{"compound": "Ag2 Al9 Cu4", "space_group": "C2/m", "method": "GGA-PBEsol", "cell volume per atom [Å3/atom]": 14.7}
{"compound": "Ga2 In3 N7 Sc2", "space_group": "I4mm", "system": "under 6 GPa", "method": "r²SCAN", "cell volume per atom [Å3/atom]": 11.2}